Computed values

MgZnSe2 [R3m], +3% biaxial strain in the (0001) plane by SOGGA11-X -> calculated minimum vertical band gap 4.122 eV
SrCuAsF [P4/nmm] by HSE06 -> average volume per atom 18.4 Å^3/atom
InGaAlPTe3 [Cm] by r²SCANh -> average volume per atom 29.5 Å^3/atom
Al3 As1 P2 [I-4m2], +0.5% biaxial strain in the (110) plane by GFN1-xTB (tight binding) -> average volume per atom 21.6 Å^3/atom
NaPd2 [Fd-3m] by PET-MAD-S 1.6 (machine-learned potential) -> average volume per atom 17.7 Å^3/atom
Al2 N1 P1 [P3m1], +1% biaxial strain in the (0001) plane, other dimensions held by r2SCAN -> E_strain 2.420 meV atom⁻¹, average in-plane stress (tensile positive) 2.668 GPa
Zr4GeSi [I422] by r2SCAN -> lowest ω_opt(Γ) (< 0 if imaginary) 139.6 cm^-1
B2 N1 Rh2 Sr1 [I4/mmm], at 5 GPa by HSEsol -> average volume per atom 11.9 Å^3/atom
orthorhombic Sb₂Se₃, -3% biaxial strain in the (010) plane by r²SCAN+D3(BJ) -> average in-plane stress (tensile positive) -1.561 GPa
yttrium hafnium tantalum oxide YHfTaO₆ [P4₂nm] by MACE-MPA-0+D3(BJ) (machine-learned potential) -> single-crystal elastic constant C44 73.75 GPa, Poisson's ratio (Hill) 0.315, polycrystalline longitudinal sound velocity 6.335 km s⁻¹, shear sound speed (polycrystalline) 3.292 km s⁻¹, Debye temperature (elastic) 465.8 K
intermetallic CrIr₃ [Pm-3m] by MACE-MPA-0 (machine-learned potential) -> lowest ω_opt(Γ) (< 0 if imaginary) 115.7 cm^-1
intermetallic MgScIrSn [F-43m] by r2SCAN -> lowest ω_opt(Γ) (< 0 if imaginary) 118.0 cm^-1, average κ_L at 300 K 4.308 W/mK, orientation-averaged phonon thermal conductivity at 300 K for isotopically pure material 4.343 W/mK
intermetallic ZnGa₂ [Fm-3m] by r2SCAN -> average volume per atom 17.9 Å^3/atom
MgPb4SSe4 [R3m] by HSE06 -> average volume per atom 35.2 Å^3/atom
intermetallic GaAl₅ [P-3m1] by LDA -> density of states N(E) averaged over approximately E_F ± 0.2 eV 0.383 states/eV per atom
zinc carbide Zn₂C [P6₃/mmc], on the lattice of Al2C by r2SCAN (remark: without LO-TO splitting) -> highest Γ-point phonon frequency 494 cm^-1